First-principles data

At the HSE level, NaGaIn2I6 (space group R-3) shows a lowest zone-center optical phonon frequency (negative if imaginary) of 33.81 cm-1. According to LDA, triclinic GaAlTeSSe (space group P1, triclinic) (remark: doubtful: it includes the strain energy of another functional's geometry) has a GaAlS2Se–GaAlTe2Se mixing energy (Cm endmembers as reference) of 9.131 meV per atom. At the GGA-PBEsol level, In3B2NP4 (space group R3m) shows a D(E) averaged from about 0.2 eV below to about 0.2 eV above EF of 0.133 states/eV per atom. At the PBE0 level, cubic spinel cadmium indate (-0.5% uniaxial deformation along [001]) shows a calculated bandgap energy of 3.25 eV.